formula & symmetry & functional & N(E$_{F}$) [per eV per atom] \\
\hline
GeY$_{3}$ & P4$_{2}$/n & r²SCAN & 0.78 \\
Cu$_{3}$In$_{5}$Y$_{2}$ & Ibam & r²SCAN & 0.37 \\
MgPdSm & P-62m & r²SCAN & 0.76 \\
bismuth arsenide & R3m & r2SCAN+rVV10 & 0.022 \\
AlCaSi & P6$_{3}$/mmc & r²SCAN & 0.35 \\
Cu$_{3}$FeS$_{4}$ & P-43m & r²SCAN & 0.35 \\
As$_{6}$RaSr & Cm & r2SCAN+rVV10 & 0.055 \\
cubic perovskite O$_{3}$SrTa & Pm-3m & r²SCAN & 0.22 \\
BiC$_{2}$PSc$_{4}$ & P-6m2 & r²SCAN & 0.16 \\
Ca2Pt2In3Ge & Cm & r²SCAN & 0.34 \\
Ba$_{2}$IrO$_{3}$ & Immm & r²SCAN & 0.27 \\
Ga$_{3}$Ge$_{2}$RhZr$_{3}$ & P-62m & r²SCAN & 0.58 \\